Simulation summary

When LiBr in P63/mmc is calculated with the RPA on a second structure type (on r2SCAN's orbitals), the relative energy of the rock-salt form by the RPA is -9 meV per atom.